Simulation summary

r2SCAN+rVV10 gives the LaRu₂ (111) (Fd-3m)/BaPdS₂ (110) (Cmcm) interface (remark: this method failed a lab check: work of separation) a work of separation W_sep of 1.57 J m⁻². hybrid DFT (HSE06) gives interstitial H at the In₀.₅Al₀.₅P/In₀.₅Ga₀.₅P(001) interface (incorporated dose: 1.55x10^14 at/cm2) an E_seg (relative to bulk In₀.₅Ga₀.₅P) of 0.05 eV, an E_seg (relative to bulk In₀.₅Al₀.₅P) of -0.03 eV, an impurity transfer energy from bulk In₀.₅Ga₀.₅P to bulk In₀.₅Al₀.₅P of 0.08 eV and a shift of the VBO and CBO (In₀.₅Al₀.₅P − In₀.₅Ga₀.₅P) of -0.02 eV.